At the DD-PBE0 level, Y substituting for Al at the (01-12) twin boundary in corundum Al2O3 (charge number 0, interfacial solute concentration of one atom per 0.98 nm^2) (remark: not checked against measurements) shows a Rice-Wang strengthening energy per solute atom (positive = strengthening, negative = embrittling), solute in its most stable site on either fracture surface of -1.25 eV.
At the CCSD(T)//ωB97X-D3(BJ) level, the polar dissociation of an isolated TiOI2 molecule to TiI2⁺ and O⁻ by electron impact (remark: not checked against measurements; some of this molecule's thresholds have a large triples correction) shows a minimum energy thermochemically required for the reaction at 0 K of 13.19 eV.
According to GGA-PBEsol, monoclinic (P21/c) ZrO2 with Sr on 6.25% of the cation sites and compensating vacancies on 3.12% of the O sites (clamped to the polar phase's (001) plane at -2% biaxial strain, in its own lowest orientation, one quasi-random Zr30Sr2O62 cell) (remark: not checked against measurements) has a minimum pseudocubic lattice parameter of 4.955 Å, a second-longest pseudocubic lattice parameter of 5.173 Å and a longest pseudocubic axis of 5.409 Å.
At the r2SCAN+rVV10 level, single Cd atom on freestanding pristine monolayer 1H-WS2 (relaxed adsorbed position, 81 atoms per periodic cell of the sheet) shows a HOMO energy relative to the vacuum level on the atom's side of -5.57 eV and an ε_LUMO relative to E_vac on the atom's side of -4.00 eV.